First-principles data

compound & space group & system & functional & length of the most stretched Si–C bond at 38.5% shear strain [Å] & length of the most stretched Si–C bond at 42% shear strain [Å] & length of the most stretched Si–C bond at 45.5% shear strain [Å] & length of the most stretched Si–C bond at 49% shear strain [Å] & length of the most stretched Si–C bond at 52.5% shear strain [Å] \\
\hline
SiC & F$\bar{4}$3m & in shear on (111) along [11-2], other stresses relaxed & DFT (r2SCAN) & 1.973 & 1.987 & 1.997 & 2.008 & 2.008 \\